formula & space group & case & theory & result \\
\hline
Ca$_2$CdZnSe$_4$ & Amm2, orthorhombic & - & GGA-PBEsol & median energy of optical transitions 4.971 eV; total-energy difference E − E(ordered I$\bar{4}$2m) 8.885 meV per atom \\
TaMo$_2$ & Fd$\bar{3}$m, cubic & in the TaCr$_2$ lattice & GGA-PBEsol & Hill-averaged Poisson ratio 0.441; longitudinal wave velocity of the polycrystalline aggregate 6.344 km s⁻¹; aggregate shear-wave velocity V$_S$ 2.062 km s⁻¹; Debye temperature from elastic wave velocities 293.9 K \\
Ir$_3$TiAl$_4$ & P2/m, monoclinic & in the Ir$_3$CuAl$_4$ lattice & PBEsol+DMFT & max. long-lived d moment (PM state) 0.141 μ_B; largest instantaneous d-shell magnetic moment 1.576 μ_B; quasiparticle mass renormalization 1.067 \\
TiAu$_4$ & C2/m, monoclinic & - & r²SCAN & volume 17.2 Å³ per atom \\